crystal  system  functional  remark  result
Al(C<sub>2</sub>H<sub>5</sub>)<sub>2</sub>(CH<sub>3</sub>) on Al-terminated Al<sub>3</sub>Ti(110)  -  RPBE//rev-vdW-DF2  the same calculation in rev-vdW-DF2 missed its lab check; some starts fell apart, so it may be short-lived  ΔE<sub>ads</sub> (negative for stable adsorption) 0.05 eV; formation energy w.r.t. Al(s) + CH<sub>4</sub>(g) + H<sub>2</sub>(g) 4.06 eV
gas-phase dissociative ionization e⁻ + GeMe3(CH2Ph) → GeMe3 + CH2Ph⁺ + 2 e⁻  -  B2GP-PLYP-D3(BJ)//ωB97X-D3(BJ)  not checked against measurements  0 K thermochemical threshold energy 10.15 eV
silicon  aluminum–carbon defect pair (Al<sub>Si</sub>–C<sub>i</sub>), charge 0, spin 1/2, about C2v symmetry  HSE06  -  total aluminum spin population 0.01 electrons; total carbon spin population 0.59 electrons; total silicon spin population 0.40 electrons
gas-phase electron-impact dissociative ionization Pt(CO)<sub>2</sub>(PH<sub>3</sub>) + e⁻ → CO⁺ + Pt(CO)(PH<sub>3</sub>) + 2e⁻  -  r2SCAN-D4//ωB97X-D3(BJ)  not checked against measurements  0 K thermochemical threshold energy 15.15 eV